DFT results

Compound; Symmetry; Case; Theory; Remark; Result
Y6Zn5Sn; Immm; neutral B interstitial, 24-atom cell; PBEsol; -; average DOS within approximately ±0.4 eV of the Fermi level 0.716 states/eV per atom
InBiO2; R-3m; -; r2SCAN; -; average DOS within approximately ±0.4 eV of the Fermi level 0.128 states/eV per atom
MnCo₂Fe₃; P3̄m1, trigonal; -; LDA; -; "average DOS within approximately ±0.4 eV of the Fermi level 1.393 states/eV per atom; near-E_F spin polarization -2.30 %; maximum local spin moment 2.362 μ_B; MAE (positive for easy axis) -0.019 meV atom⁻¹; magnetocrystalline anisotropy energy density (positive for an easy axis) -0.283 MJ/m³; m_L (most magnetic element) 0.063 μ_B"
AuAgBiSe₃; P2₁/m, monoclinic; -; MS-B86bl; -; average DOS within approximately ±0.4 eV of the Fermi level 0.380 states/eV per atom
cubic double perovskite Ba₂YMoO₆; -; cobalt replacing yttrium (CoY), 1 in 4; HSE06; -; "average DOS within approximately ±0.4 eV of the Fermi level 0.123 states/eV per atom; net μ_spin per cell 0.000 μ_B; maximum local spin moment 2.177 μ_B"
NiAs-type aluminum arsenide; -; -; HSE06; -; average DOS within approximately ±0.4 eV of the Fermi level 0.147 states/eV per atom
NbW3Mo8; Cmmm; -; vdW-DF; -; average DOS within approximately ±0.4 eV of the Fermi level 0.594 states/eV per atom
La3AuAl3Si2; P31m; neutral Al-on-Si antisite, 27-atom cell; OFR2; -; average DOS within approximately ±0.4 eV of the Fermi level 0.457 states/eV per atom
Sc₄CN; C2/m, monoclinic; -; PBEsol; -; average DOS within approximately ±0.4 eV of the Fermi level 0.713 states/eV per atom
Mg₁₀LaPd₂; Fmmm, orthorhombic; calcium replacing lanthanum (CaLa), 1 in 4; PBEsol; -; average DOS within approximately ±0.4 eV of the Fermi level 0.519 states/eV per atom
V₅Mo; P3̄m1, trigonal; hafnium replacing vanadium (Hf_V) (site 1 of 3), 1 in 30; HSEsol; -; average DOS within approximately ±0.4 eV of the Fermi level 0.892 states/eV per atom
SrPt4ZnSb; P-1; -; HISS; -; average DOS within approximately ±0.4 eV of the Fermi level 0.204 states/eV per atom
CaRh6As4; P-6m2; Ge substituting for As (9-fold site), 1 in 12; HSE06; -; average DOS within approximately ±0.4 eV of the Fermi level 0.343 states/eV per atom
CuAl₂Se₄; P4̄2m, tetragonal; neutral aluminum monovacancy (VAl), 28-atom cell; PBEsol; doubtful: the average over energy may be far from the value at the Fermi level itself, and can even change the other way; average DOS within approximately ±0.4 eV of the Fermi level 0.411 states/eV per atom
Au₂Cu₂Sn; I4mm, tetragonal; cadmium replacing gold (CdAu) (10-fold site), 1 in 10; HSE12; -; average DOS within approximately ±0.4 eV of the Fermi level 0.232 states/eV per atom
Yb4Bi3; I-43d; -; r2SCAN; doubtful: the average over energy may be far from the value at the Fermi level itself, and can even change the other way; average DOS within approximately ±0.4 eV of the Fermi level 8.800 states/eV per atom
ZrNbSe₂Te₂; P2/m, monoclinic; -; rVV10; -; average DOS within approximately ±0.4 eV of the Fermi level 0.578 states/eV per atom
La5Ir2O12; C2/m; -; MS1; -; average DOS within approximately ±0.4 eV of the Fermi level 0.317 states/eV per atom
Pd₆CuGa; P4/mmm, tetragonal; neutral interstitial carbon atom (Cᵢ), 32-atom cell; PBEsol; -; average DOS within approximately ±0.4 eV of the Fermi level 0.842 states/eV per atom
Ge₁₀Si₅C; Pm, monoclinic; -; PBEsol; -; average DOS within approximately ±0.4 eV of the Fermi level 0.102 states/eV per atom
WTiMo₂S₈; Imm2, orthorhombic; -; SOGGA11; -; average DOS within approximately ±0.4 eV of the Fermi level 0.279 states/eV per atom
FeRh₄ZnIn₂; P4/mmm, tetragonal; neutral indium monovacancy (VIn) (site 1 of 2), 32-atom cell; r2SCAN; -; "average DOS within approximately ±0.4 eV of the Fermi level 0.378 states/eV per atom; near-E_F spin polarization -15.17 %; net μ_spin per cell 18.98 μ_B; maximum local spin moment 3.539 μ_B"
CrWN₂; Cm, monoclinic; indium replacing chromium (InCr), 1 in 8; PBEsol; -; "average DOS within approximately ±0.4 eV of the Fermi level 0.456 states/eV per atom; near-E_F spin polarization -3.07 %; net μ_spin per cell 3.237 μ_B; maximum local spin moment 2.240 μ_B"
lanthanum ferrite (LaFeO₃); Imma, orthorhombic; sulfur replacing oxygen (SO) (5-fold site), 16.7% S; mBEEF; doubtful: the average over energy may be far from the value at the Fermi level itself, and can even change the other way; "average DOS within approximately ±0.4 eV of the Fermi level 0.200 states/eV per atom; near-E_F spin polarization -60.77 %"
VMo₂TaS₈; Imm2, orthorhombic; neutral tantalum antisite on the molybdenum site (Ta_Mo), 24-atom cell; HSE06+D3(BJ); -; "average DOS within approximately ±0.4 eV of the Fermi level 0.134 states/eV per atom; near-E_F spin polarization 2.86 %; net μ_spin per cell 4.005 μ_B; maximum local spin moment 1.438 μ_B"
TiNb₃Si₂; Fmm2, orthorhombic; -; PBEsol; -; "average DOS within approximately ±0.4 eV of the Fermi level 0.694 states/eV per atom; mixing enthalpy with respect to I4/mcm Ti₂Si and I4/mcm Nb₂Si -14.50 meV atom⁻¹"
Zr₃RuRh₂; P4/mmm, tetragonal; -; r2SCAN; -; average DOS within approximately ±0.4 eV of the Fermi level 0.756 states/eV per atom
PtNi₃; Cmmm, orthorhombic; -; GAM; -; "average DOS within approximately ±0.4 eV of the Fermi level 1.424 states/eV per atom; near-E_F spin polarization -75.61 %; maximum local spin moment 0.788 μ_B"
SrCa5Sn10; Amm2; -; LAK; -; average DOS within approximately ±0.4 eV of the Fermi level 0.357 states/eV per atom
CuAg₅Al₉; C2, monoclinic; -; PBEsol; -; "average DOS within approximately ±0.4 eV of the Fermi level 0.332 states/eV per atom; mixing enthalpy with respect to Immm Ag₂Al₃ and Immm Cu₂Al₃ 9.822 meV atom⁻¹"
AuTeH; P1̄, triclinic; neutral hydrogen monovacancy (VH), 36-atom cell; HSE06+D3(BJ); -; average DOS within approximately ±0.4 eV of the Fermi level 0.136 states/eV per atom
L21 NbRu₂Al; -; tin replacing aluminum (SnAl), 1 in 8; HSE06; -; average DOS within approximately ±0.4 eV of the Fermi level 0.215 states/eV per atom